| compound | functional | remark | result |
|---|---|---|---|
| BN(ads) on Si-terminated MoSi2(112), tetragonal phase | RPBE//rev-vdW-DF2 | the same calculation in rev-vdW-DF2 missed its lab check | formation energy (against BH3(g), NH3(g) and H2(g)) 0.00 eV |
| CH3C(C)CH adsorbed on Si-terminated Mo3Si(110) | optB88-vdW//rev-vdW-DF2 | the same calculation in rev-vdW-DF2 missed its lab check | formation energy (against CH4(g) and H2(g)) 3.58 eV |
| AlCl4 adsorbed on the Al-terminated (110) surface of γ-TiAl | RPBE//rev-vdW-DF2 | the same calculation in rev-vdW-DF2 missed its lab check | formation energy (against Al(s), HCl(g) and H2(g)) -4.78 eV |
| Ti(CH3C(CH2)CH3)Br3 adsorbed on Al-terminated Al3Ti(110) | r2SCAN+rVV10//rev-vdW-DF2 | the same calculation in rev-vdW-DF2 missed its lab check; some starts fell apart, so it may be short-lived | formation energy (against Ti(s), HBr(g), CH4(g) and H2(g)) -2.73 eV |